Simulation summary

1. Rb2AcYTe2S2 (P2/m, no. 10): DFT-HSE06 (remark: doubtful: it includes the strain energy of another functional's geometry) energy of mixing from Rb2AcYTe4 and Rb2AcYS4 in the P2/m structure 39.87 meV/atom